Calculated properties

A (11-20)-oriented surface of S in Pm-3m, no. 221 (slab thickness = 8.9 Å) was studied in PET-OMAD-S (machine-learned potential), where its surface energy equals 0.24 J/m².
A (11-20)-oriented surface of In$_3$GaAlP$_5$ (indium gallium aluminum phosphide) in R3m, no. 160 (slab thickness = 8.1 Å) was studied in LAK, where its electron affinity equals 3.82 eV.
The neutral lead vacancy in PbSnTe$_2$ (lead tin telluride) in P-1, no. 2 (pure-element reservoirs, 32-atom supercell) was studied in GGA-PBEsol (remark: doubtful: it includes the strain energy of another functional's geometry), where its formation energy equals 1.56 eV.
A (1 1 1)-oriented surface of c-Si (18.9 Å layer with hydrogen surface passivation) was studied in r²SCAN, where its electron affinity equals 3.81 eV.